## YCo2Si2 (I4/mmm)
DFT (r2SCAN) results
average vacancy-set energy: 2.40 eV